Computed values

Calculations on W at the Σ5 (210)[001] symmetric tilt grain boundary in fcc Cu (on Cu sites, solute coverage 3.5 atoms/nm²) with r²SCAN + Landauer transport (remark: this method missed its lab check on pure metals' clean boundaries; may not be converged) yield a specific resistance added to the clean boundary's of 0.631 fΩ m², a specific resistance of 0.772 fΩ m², a mean electron reflection probability of 47.2 % and a Landauer conductance per area of 0.6112 ×10¹⁵ S/m². With LAK + Landauer transport, we obtain for the hcp Ru (21-31) twin grain boundary with Cu solute atoms (on Ru sites, solute coverage 3.21 atoms/nm²) (remark: the same calculation in r2SCAN missed its lab check on pure metals' clean boundaries; may not be converged) a specific resistance added to the clean boundary's of 0.069 fΩ m², a specific resistance of 0.847 fΩ m², a mean electron reflection probability of 56.2 % and a Landauer conductance per area of 0.6638 ×10¹⁵ S/m². Calculations on B at the Σ9 (114)[1-10] symmetric tilt grain boundary in bcc Mo (interstitial, 2.37 solute atoms per nm²) with LAK + Landauer transport (remark: the same calculation in r2SCAN missed its lab check on pure metals' clean boundaries; may not be converged) yield a specific resistance added to the clean boundary's of 0.014 fΩ m², a specific resistance of 0.971 fΩ m², a mean electron reflection probability of 53.5 % and a Landauer conductance per area of 0.5511 ×10¹⁵ S/m². With LAK + Landauer transport, we obtain for Ru at the Σ5 (310)[001] symmetric tilt grain boundary in fcc Rh (on Rh sites, solute coverage 4.38 atoms/nm²) (remark: the same calculation in r2SCAN missed its lab check on pure metals' clean boundaries; may not be converged) a specific resistance added to the clean boundary's of 0.047 fΩ m², a specific resistance of 0.549 fΩ m², a mean electron reflection probability of 56.7 % and a Landauer conductance per area of 1.033 ×10¹⁵ S/m². Calculations on the asymmetric 52.2° Σ75 (3 -4 0)/(2 -11 10) grain boundary of CsCl-type NiAl with interstitial oxygen (MLIP stability rank 128/141 (rank 1 most stable), solute coverage 0.81 atoms/nm²) with PBEsol + Landauer transport (remark: the same calculation in r2SCAN missed its lab check on pure metals' clean boundaries; may depend on the cell's size; may not be converged) yield a specific resistance added to the clean boundary's of 0.111 fΩ m², a specific resistance of 0.800 fΩ m², a mean electron reflection probability (incident from the (3 -4 0) grain) of 45.1 %, a mean electron reflection probability (incident from the (2 -11 10) grain) of 45.5 % and a Landauer conductance per area of 0.5658 ×10¹⁵ S/m².